Computed values

Calculations on the etch step (*NH)2(*O)Si(OH) + HF(g) → (*NH)2SiF(OH) + *OH (HF breaking the Si-O back bond) on amorphous Si2N2O surface with 1.7 NH2/nm², 3.4 OH/nm² and 3.4 NH/nm² (site: Si, initial bonds: O 1.62 Å, O 1.66 Å, N 1.70 Å, N 1.73 Å, bond broken: 1.66 Å, cell area: 1.18 nm²) with r2SCAN+rVV10 (remark: one patch of a glass that a learned potential made; one site of one small amorphous model; the surface is metastable, as it has a lower form) yield a Hirshfeld charge of the reacting Si atom (at the transition state) of 0.52 e, a Hirshfeld charge of the reacting F atom (at the transition state) of -0.26 e and a Hirshfeld charge of the reacting H atom (at the transition state) of 0.14 e.